| formula | case | functional | remark | detachment energy of hydrogen as a free atom when the Fermi level lies at the valence band edge of amorphous InGaZnO₄ [eV] | binding energy E_b referenced to an isolated H atom, positive for a bound state, for the Fermi level at the middle of the amorphous InGaZnO₄ band gap [eV] |
|---|---|---|---|---|---|
| substitutional C on an O site with added H near the amorphous SiO₂/amorphous InGaZnO₄ interface | 4.0 Å into the a-InGaZnO₄ from interface 1 | HISS | one site in one model; includes a wider rearrangement of the stack; an unsure charge correction; the passivant doesn't stay bonded at the defect; not checked against measurements | 6.16 | 4.38 |